{"formula": "NaAu(SO4)2", "sg": "#14", "xc": "r2SCAN", "K/G": 1.90, "longitudinal wave velocity [km s⁻¹]": 3.31, "transverse acoustic velocity [km s⁻¹]": 1.84, "Debye sound velocity v_D [km s⁻¹]": 2.05, "Debye characteristic temperature [K]": 255, "minimum lattice thermal conductivity [W/(m·K)]": 0.68}
{"formula": "Y2RuZnC", "sg": "#123", "xc": "r2SCAN", "remark": "metallic, and in good metals electrons carry most of the heat", "K/G": 1.75, "longitudinal wave velocity [km s⁻¹]": 5.74, "transverse acoustic velocity [km s⁻¹]": 3.27, "Debye sound velocity v_D [km s⁻¹]": 3.64, "Debye characteristic temperature [K]": 406, "minimum lattice thermal conductivity [W/(m·K)]": 0.96}
{"formula": "beta-dimagnesium silicate", "xc": "r2SCAN+SOC", "valence-band spin splitting Δ_v [meV]": 0.00, "valence-band spin-splitting coefficient α [eV Å]": 0.00, "spin splitting Δ_CB [meV]": 0.00, "conduction-band spin-splitting constant α [eV Å]": 0.00}
{"formula": "LaNdCl6", "sg": "#174", "xc": "r2SCAN+rVV10 shifted to the HSE06 gap", "remark": "4f levels left out", "energy at which direct absorption first reaches 1 per micrometre [eV]": 5.77, "theoretical onset energy in excess of the band gap E_g [eV]": 0.08, "energy at which direct absorption first reaches 10 per micrometre [eV]": 5.89, "direct contribution to the absorption coefficient at 589 nm [per μm]": 0.00, "ideal solar cell efficiency for a 0.5 μm thick absorber with direct absorption only [%]": 0.0}
{"formula": "Y3Sc2S7", "sg": "#12", "xc": "r2SCAN", "density of states at the Fermi level [per eV per atom]": 0.12}
{"formula": "Th2OsPt3Si4", "sg": "P-4m2", "xc": "r2SCAN", "(ρλ)_max (worst transport axis) [×10⁻¹⁶ Ω m²]": 46.2}
{"formula": "Cd2Sn2SbAs3", "sg": "#5", "xc": "HSE06+SOC", "largest eigenvalue of the hole effective mass tensor [mₑ]": 0.51, "density of states effective mass of holes [mₑ]": 0.25, "effective density of states for holes at T = 300 K [per cm³]": 3.2e+18}
{"formula": "SrAg2SnSe2S2", "sg": "#5", "xc": "r2SCAN+rVV10 shifted to the HSE06 gap", "theoretical onset energy in excess of the band gap E_g [eV]": 1.25, "energy at which direct absorption first reaches 10 per micrometre [eV]": 2.68, "direct contribution to the absorption coefficient at 589 nm [per μm]": 1.2, "ideal solar cell efficiency for a 0.5 μm thick absorber with direct absorption only [%]": 7.7}
{"formula": "La3Pd4Ge2", "sg": "#12", "xc": "r2SCAN", "ΔE_f [eV per atom]": -0.91}
{"formula": "CaIrP", "sg": "I41md", "xc": "r2SCAN", "intraband plasma frequency [eV]": 3.15, "v_F,rms [×10⁵ m/s]": 3.72, "resistivity–mean free path product (ρλ) [×10⁻¹⁶ Ω m²]": 23.2, "lowest plasma frequency ω_p [eV]": 2.83, "largest principal plasma frequency [eV]": 3.31, "product of bulk resistivity and mean free path (ρ_0λ) along the optimal axis [×10⁻¹⁶ Ω m²]": 19.1}
{"formula": "C4H6O2S4", "sg": "P-1", "xc": "r2SCAN+rVV10 shifted to the HSE06 gap", "n(589 nm) at 38° from the a axis": 1.86, "n at 589 nm along the indicatrix axis 19° from the crystallographic c axis": 1.89, "n(589 nm) at 52° from the a axis": 2.08}
{"formula": "La5CuGa4", "sg": "#123", "xc": "r2SCAN", "ΔE_f [eV per atom]": -0.51}
{"formula": "Ca2SbBr", "sg": "C2/c", "xc": "r2SCAN+rVV10 shifted to the HSE06 gap", "refractive index in the long-wavelength limit": 2.51, "electronic dielectric constant": 6.30, "real refractive index (589 nm)": 3.08, "Δn(λ → ∞)": 0.071, "double refraction for 589 nm light": 0.470, "energy at which direct absorption first reaches 1 per micrometre [eV]": 2.04}
{"formula": "Heusler PrAg2In", "xc": "r2SCAN", "avg. Bader vol. (Pr) [Å³]": 20.4, "avg. Bader vol. (Ag) [Å³]": 23.0, "avg. Bader vol. (In) [Å³]": 24.0}
{"formula": "Cs2MoBr5Cl", "sg": "#42", "xc": "r2SCAN+U+rVV10", "magnetic moment per atom [μB per atom]": 0.00}
{"formula": "Ta2CrAl3", "sg": "#166", "xc": "r2SCAN", "avg. spin mag. moment per Cr (own + induced) [μ_B]": 2.9}
{"formula": "VSe (vanadium(II) selenide)", "sg": "#194", "xc": "r2SCAN", "second-order elastic constant C11 [GPa]": 130, "second-order elastic constant C12 [GPa]": 50.7, "second-order elastic constant C13 [GPa]": 63.8, "second-order elastic constant C33 [GPa]": 140, "second-order elastic constant C44 [GPa]": 81.1}
{"formula": "Nd4GeO8", "sg": "#62", "xc": "r2SCAN", "avg. Bader vol. (Nd) [Å³]": 16.8, "avg. Bader vol. (Ge) [Å³]": 8.2, "avg. Bader vol. (O) [Å³]": 14.9}
{"formula": "TiFeRh4Zn2", "sg": "#123", "xc": "r2SCAN", "electric field gradient V_zz at Ti [×10²¹ V/m²]": -0.09, "EFG asymmetry parameter η at the Ti site": 0.00, "absolute value of eQV_zz/h at the titanium nucleus [MHz]": 0.544, "highest nuclear quadrupole resonance frequency of titanium [MHz]": 0.117, "electric field gradient V_zz at Fe [×10²¹ V/m²]": 0.29, "EFG asymmetry parameter η at the Fe site": 0.00}
{"formula": "Hf2MoIr", "sg": "#123", "xc": "r2SCAN", "absolute value of eQV_zz/h at the molybdenum nucleus [MHz]": 3.48, "highest nuclear quadrupole resonance frequency of molybdenum [MHz]": 1.04}
{"formula": "Pb2O(SeO4)", "sg": "#12", "xc": "r2SCAN", "ΔE_f [eV per atom]": -1.12}
{"formula": "BaAgSeI", "sg": "R-3m", "xc": "r2SCAN+rVV10", "m_h (∥ ab) [mₑ]": 1.7, "c-axis hole mass m_h,c [mₑ]": 2.3}
{"formula": "Y6CSe3S2", "sg": "C2/m", "xc": "r2SCAN", "volume [A^3/atom]": 21.8}
{"formula": "NaMnBr3", "sg": "Ama2", "xc": "r2SCAN+U+rVV10", "minimum Mn–Br interatomic distance [angstrom]": 2.46, "minimum Na–Br interatomic distance [angstrom]": 2.88}
{"formula": "La2Mo2O7", "sg": "#58", "xc": "r2SCAN+U", "c-axis hole mass m_h,c [mₑ]": 4.3, "hole effective mass along a [mₑ]": 4.8, "effective mass of holes in the b direction [mₑ]": 8.9}
{"formula": "HfFe4P2", "sg": "#136", "xc": "r2SCAN", "number of 5d electrons per hafnium atom in filled states": 3.3, "mean energy of the filled hafnium 5d states measured from the Fermi level [eV]": -3.28, "number of 3d electrons per iron atom in filled states": 6.8, "mean energy of the filled iron 3d states measured from the Fermi level [eV]": -2.72, "number of 3p electrons per phosphorus atom in filled states": 3.9, "mean energy of the filled phosphorus 3p states measured from the Fermi level [eV]": -5.43}
{"formula": "Y3MgN", "sg": "#167", "xc": "r2SCAN", "B_0 [GPa]": 72}
{"formula": "BiAl(PO4)2", "sg": "C2/m", "xc": "HSE06", "theoretical minimum direct energy gap [eV]": 5.43, "theoretical E_g (with SOC) [eV]": 4.35, "theoretical spin-orbit-corrected direct band-gap energy [eV]": 4.50}
{"formula": "C13H11N3O2S", "sg": "P-1", "xc": "r2SCAN+rVV10", "hole effective mass at 2° from the a axis [mₑ]": 2.9, "effective mass of holes at an angle of 5° to [01−1] [mₑ]": 16}
{"formula": "Rb2OsBr4F2", "sg": "#12", "xc": "r2SCAN+rVV10", "effective mass of holes in the b direction [mₑ]": 1.4, "c-axis hole mass m_h,c [mₑ]": 1.7}
{"formula": "MgZnSi2As4", "sg": "#82", "xc": "r2SCAN", "B_0 [GPa]": 71}
{"formula": "La2GaSb4", "sg": "#115", "xc": "r2SCAN+rVV10", "remark": "metallic, and in good metals electrons carry most of the heat", "K/G": 1.91, "longitudinal wave velocity [km s⁻¹]": 3.83, "transverse acoustic velocity [km s⁻¹]": 2.13, "Debye sound velocity v_D [km s⁻¹]": 2.37, "Debye characteristic temperature [K]": 230, "minimum lattice thermal conductivity [W/(m·K)]": 0.48}